Calculated properties

formula, symmetry, system, theory, result
PtNi2Ag3O6, "C2/m, monoclinic", -, DFT-PBEsol, DOS within ~0.4 eV of EF 0.338 states/eV per atom; spin polarization ratio near the Fermi energy 79.78 %; isotropic shear modulus μ (Hill approximation) 36.84 GPa; VRH-averaged elastic modulus E 102.6 GPa; max. atomic spin moment ms 1.122 Bohr magnetons; Voigt-Reuss-Hill Poisson ratio ν_VRH 0.392
NiRu4, I4/mmm, -, mTASK, DOS within ~0.4 eV of EF 1.058 states/eV per atom
Zr3Co8In, "P3m1, trigonal", -, DFT-HSE06, DOS within ~0.4 eV of EF 0.416 states/eV per atom; spin polarization ratio near the Fermi energy 1.86 %; max. atomic spin moment ms 2.070 Bohr magnetons
MgSc3N, P1, "S substituting for N (site 2 of 2), 1 in 6", DFT-PBEsol, DOS within ~0.4 eV of EF 0.960 states/eV per atom